We ran r2SCAN on an O atom (bonded to 1 Ga and 3 Zn; 3.95 Å from the defect) at interstitial H (charge -1; as a hydroxyl; nearest metals Ga at 2.4 Å, Zn at 2.4 Å, Zn at 2.5 Å, Zn at 2.6 Å and Zn at 2.7 Å) in amorphous Ga-Zn oxide (Ga:Zn = 1:2) (remark: not checked against measurements; a learned potential made the glass; metals trap two of the electrons, and in HSE06 such forms are almost never as stable as charge +1; without the cell's charged background, about 0.2 eV higher per unit of positive charge; with the core hole its sign may differ) and found that its initial-state O 1s binding-energy shift (relative to its element's mean in the defect-free film) is 0.60 eV and its initial-state O 1s binding-energy shift (relative to the same atom without the defect) is 0.21 eV.
We ran r2SCAN+rVV10 on SiF4 adsorbed on GaN(0001), with NH2 on three in four of the top Ga atoms and NH3 on the rest (coverage 0.95 per nm², intact) (remark: not checked against measurements; the slab has an unscreened polarization field) and found that its adsorption energy (negative if bound) is -0.35 eV.
When TS3 (aqueous Si–O cleavage by H₂F₃⁻, Si(OSiH₃)₃-OSiH₃ cluster model of SiO₂) (3 further explicit waters, etchant at 1 mol/L, associative path; at this point: Si-O breaks) is calculated with B3LYP-D4/C-PCM, the Si-O distance (bond to the leaving group) is 2.268 Å and the magnitude of the imaginary frequency is 109 cm-1.
When one impact of a neutral 5 eV Cl atom on Si(100)-(2×1) with Cl-saturated dimers (1 Cl on each dimer Si) (perpendicular incidence, path 1.91 Å from one Si lying 1.2 Å below the top and 0.14 Å from a second Si lying 2.5 Å below the top, slab temperature 0 K, depths referenced to the highest host atom, positive downward) is calculated with r2SCAN molecular dynamics (remark: one trajectory, not a mean), the distance from the projectile to its nearest atom (at 1.3 fs) is 3.69 Å, the distance from the projectile to its nearest atom (at 13 fs) is 3.28 Å, the distance from the projectile to its nearest atom (at 24.9 fs) is 2.93 Å, the distance from the projectile to its nearest atom (at 37.2 fs) is 2.70 Å, the distance from the projectile to its nearest atom (at 50 fs) is 2.62 Å and the distance from the projectile to its nearest atom (at 62.9 fs) is 2.74 Å.